Computed values

Compound	Symmetry	System	Functional	Distance from the Cu atom to its nearest neighbour, P (charge 0) [Å]	Displacement of the Cu atom from the lattice site (charge 0) [Å]	Distance from the Cu atom to its nearest neighbour, P (charge -1) [Å]	Displacement of the Cu atom from the lattice site (charge -1) [Å]	Distance from the Cu atom to its nearest neighbour, P (charge -2) [Å]	Displacement of the Cu atom from the lattice site (charge -2) [Å]
AlInP2	P-4m2, #115	Cu-on-In substitution (CuIn)	DFT-r2SCAN	2.33	0.01	2.34	0.01	2.32	0.01